{"compound": "hydrogenated amorphous silicon (a-Si:H) containing 10% hydrogen (H12Si108 supercell)", "system": "reaction Si-Si + HF → Si-F + H-Si of one molecule with one Si-Si bond, scission of a representative 2.36 Å Si–Si bond, attacked end attached to 4 Si, leaving end to 4 Si at 88°, 102° and 111° relative to the scissile bond", "method": "rev-vdW-DF2 on r2SCAN+rVV10 geometries", "remark": "barely checked against measurements; a learned potential made the glass; some cells of the glass have a lower form; probably about 0.2 eV too low, to judge by coupled cluster on molecules; the highest of 2 saddles", "barrier height ΔE‡ relative to the infinitely separated molecule and glass [eV]": 1.45}
{"compound": "decomposition of surface-bound CH3NHCH to surface-bound CH3NHC and hydrogen adatom on Ru(0001)", "method": "harmonic transition-state theory on optB88-vdW//rev-vdW-DF2", "remark": "the same calculation in rev-vdW-DF2 missed its lab check on barriers", "log10(k1/s⁻¹), forward step, T = 200 °C": 12.3, "log10(k1/s⁻¹), forward step, T = 300 °C": 12.5, "log10(k1/s⁻¹), forward step, T = 400 °C": 12.6, "base-10 logarithm of the per-site reverse rate constant in s⁻¹ at 300 °C and unit coverages": 6.6}
{"compound": "Cl* on Rh(111) with 7.0 pre-adsorbed Cl* per nm²", "system": "periodic surface cell of 1.01 square nanometres", "method": "RPBE//rev-vdW-DF2", "remark": "the same calculation in rev-vdW-DF2 missed its lab check on clean surfaces", "ΔE_ads (negative for stable adsorption) [eV]": -1.82, "shift in adsorption energy vs. the clean surface (positive if weaker) [eV]": 1.14}
{"compound": "fluorinated monoclinic ZrO2(-111), with 18.0 F per nm²", "system": "etch step *ZrF5 + HCl(g) → *ZrF5-Cl + H (on 1 O) (HCl splitting its H-Cl bond), lateral cell size: 1.33 nm²", "method": "HSE06-D3(BJ)//r2SCAN+rVV10", "remark": "not checked against measurements; a lower path may exist; a surface atom is also pulled from its site; other bonds change too; the product isn't quite the equation's; the surface is metastable, as it has a lower form", "reverse barrier [eV]": 0.36}
{"compound": "O monovacancy with additional H and F near the interface of amorphous InGaZnO4 capped with amorphous SiO2 (model 2)", "system": "a-SiO2 side of interface 1, d = 0.4 Å", "method": "HSE", "remark": "one site in one model; includes a wider rearrangement of the stack; its depth differs with its charge; not checked against measurements", "binding energy (positive if bound) relative to a free H atom and a free F atom (charge +2 before and after) [eV]": 10.05, "binding energy (positive if bound) relative to a free H atom and a free F atom (Fermi level at the VBM of amorphous InGaZnO4) [eV]": 10.05, "binding energy (positive if bound) relative to a free H atom and a free F atom (Fermi level at mid-gap of amorphous InGaZnO4) [eV]": 10.05, "binding energy (positive if bound) relative to a free H atom and a free F atom (Fermi level at the CBM of amorphous InGaZnO4) [eV]": 7.90}
{"compound": "the aqueous equilibrium [Hg(H2O)6]²⁺ + NH2OH ⇌ [Hg(NH2OH)(H2O)5]²⁺ + H2O", "system": "ligand, in any protonation state: hydroxylamine", "method": "ωB97M-V/SMD//B3LYP-D4 with 12 explicit outer waters", "remark": "this method missed its lab check; the method's mean absolute error on like measurements is 1.8 log units", "lg K for complex formation at 25 °C": 5.7, "ΔrG° at 25 °C [kJ mol⁻¹]": -32.7}
{"compound": "amorphous InGaZnO4 of low density (5.53 g/cm³)", "system": "O atom (bonded to 1 In, 1 Ga and 1 Zn; 3.24 Å from the defect) at interstitial H (charge -1; as a hydroxyl; nearest metals Ga at 2.4 Å, Ga at 2.5 Å, Zn at 2.5 Å, Zn at 2.7 Å and In at 2.9 Å)", "method": "HSE06 on r2SCAN geometries", "remark": "such values missed their lab check; a learned potential made the glass; metals trap two of the electrons, and in HSE06 such forms are almost never as stable as charge +1; includes a lasting rearrangement of the glass", "¹⁷O NMR quadrupolar coupling parameter C_Q [MHz]": 5.30}
{"compound": "Ag at the [1-10]-tilt Σ11 (113) symmetric grain boundary in fcc Cu", "system": "substitutional at Cu site, 3.14 solute atoms/nm²", "method": "r²SCAN", "nearest-neighbour Ag–Cu spacing (minimum) [Å]": 2.58, "Q_Bader of solute Ag [e]": -0.15, "solute-induced expansion normal to the boundary (relative to the clean boundary) [Å]": 0.12}
{"compound": "Mo(NH2)(CO)3 adsorbate on the mixed molybdenum/nitrogen termination of beta-Mo2N(001)", "method": "optB88-vdW//rev-vdW-DF2", "remark": "the same calculation in rev-vdW-DF2 missed its lab check", "formation energy referenced to solid Mo and gas-phase CH4, H2O, NH3 and H2 [eV]": 2.32}
{"compound": "α-quartz SiO2", "space_group": "P3221, #154", "system": "Al-for-Si substitution adjacent to an As-for-Si substitution, charge 0, atom: Al with 4 O at 1.71 to 1.81 Å, part of the defect", "method": "HSE06 ΔSCF on r2SCAN geometries", "remark": "such values missed their lab check, which had only other elements", "Al 2p core-level shift with respect to Al_Si in the -1 charge state [eV]": 1.31}
{"compound": "a single Ga adatom on bare GaN(10-10)", "method": "transition-state theory on rev-vdW-DF2 with r2SCAN+rVV10's prefactor", "remark": "the same calculation in r2SCAN+rVV10 missed its lab check on barriers", "hop frequency per pathway in the second easiest direction at 25 °C [s⁻¹]": 5.2e-05, "hop frequency per pathway in the second easiest direction at 100 °C [s⁻¹]": 0.13, "hop frequency per pathway in the second easiest direction at 250 °C [s⁻¹]": 920, "hop frequency per pathway in the second easiest direction at 400 °C [s⁻¹]": 130000}
{"compound": "a-In-Zn-O (cation ratio In:Zn = 1:2)", "system": "O atom (bonded to 2 In and 2 Zn; 2.43 Å from the defect) at an O vacancy (charge +2; the missing O was bonded to 3 In and 2 Zn; nearest metals Zn at 2.2 Å, In at 2.4 Å, In at 2.4 Å, Zn at 2.4 Å and In at 2.6 Å)", "method": "LAK on r2SCAN geometries", "remark": "such values missed their lab check; a learned potential made the glass; the sign means little, as η is near 1", "¹⁷O NMR quadrupolar coupling parameter C_Q [MHz]": 1.54}